{"formula": "alpha-UO4H2", "xc": "r2SCAN and r2SCAN+rVV10", "highest polar LO phonon frequency [cm-1]": 3561}
{"formula": "SnCo4Se8", "sg": "F-43m", "xc": "r²SCAN", "highest polar LO phonon frequency [cm-1]": 281}
{"formula": "BaGe2As2", "sg": "P42mc", "xc": "r2SCAN and r2SCAN+rVV10", "highest polar LO phonon frequency [cm-1]": 272}
{"formula": "Th3P4-type Th3Sb4", "xc": "r2SCAN and r2SCAN+rVV10", "highest polar LO phonon frequency [cm-1]": 159}
{"formula": "Hf2TeS6", "sg": "C2/m", "xc": "r2SCAN and r2SCAN+rVV10", "highest polar LO phonon frequency [cm-1]": 329}
{"formula": "ordered CaHf0.5Zr0.5O3", "sg": "P21/c", "xc": "r²SCAN", "highest polar LO phonon frequency [cm-1]": 723}
{"formula": "ordered MgSe0.8S0.2", "sg": "Immm", "xc": "r²SCAN", "highest polar LO phonon frequency [cm-1]": 348}
{"formula": "orthorhombic CsPbCl3", "sg": "Pnma", "xc": "r2SCAN and r2SCAN+rVV10", "highest polar LO phonon frequency [cm-1]": 221}
{"formula": "α-GeSe", "xc": "r2SCAN and r2SCAN+rVV10", "highest polar LO phonon frequency [cm-1]": 231}
{"formula": "AuCuSe4", "sg": "P21/m", "xc": "r²SCAN", "highest polar LO phonon frequency [cm-1]": 244}
{"formula": "Bi2O3", "sg": "P21/c", "xc": "r²SCAN", "highest polar LO phonon frequency [cm-1]": 614}
{"formula": "FeMgGe2O6", "sg": "C2/c", "xc": "r2SCAN+U and HSE06", "highest polar LO phonon frequency [cm-1]": 886}
{"formula": "VGaO4", "sg": "Cmcm", "xc": "r²SCAN", "highest polar LO phonon frequency [cm-1]": 1032}
{"formula": "Pb2OClF", "sg": "Cmme", "xc": "r²SCAN", "highest polar LO phonon frequency [cm-1]": 463}
{"formula": "NiCaP4O12", "sg": "C2/c", "xc": "r2SCAN+U and HSE06", "highest polar LO phonon frequency [cm-1]": 1351}
{"formula": "Nb3LiO8", "sg": "Cm", "xc": "r²SCAN", "highest polar LO phonon frequency [cm-1]": 1011}
{"formula": "Y5Nb2O12", "sg": "C2/m", "xc": "r2SCAN and HSE06", "highest polar LO phonon frequency [cm-1]": 759}
{"formula": "Ti2SrO5", "sg": "C2", "xc": "r²SCAN", "highest polar LO phonon frequency [cm-1]": 878}
{"formula": "C2H4Cl2Pt", "sg": "P-1", "xc": "r2SCAN and r2SCAN+rVV10", "highest polar LO phonon frequency [cm-1]": 3231}
{"formula": "Sr2H3I", "sg": "P-3m1", "xc": "r²SCAN", "highest polar LO phonon frequency [cm-1]": 1024}
{"formula": "FePtSbO6", "sg": "P-31c", "xc": "r2SCAN+U and HSE06", "highest polar LO phonon frequency [cm-1]": 699}
{"formula": "W2CuLuO8", "sg": "P2/c", "xc": "r²SCAN", "highest polar LO phonon frequency [cm-1]": 884}
{"formula": "CrLi3F6", "sg": "Pna21", "xc": "r2SCAN+U and HSE06", "highest polar LO phonon frequency [cm-1]": 680}
{"formula": "NiDy2BaO5", "sg": "Immm", "xc": "r2SCAN+U and HSE06", "highest polar LO phonon frequency [cm-1]": 807}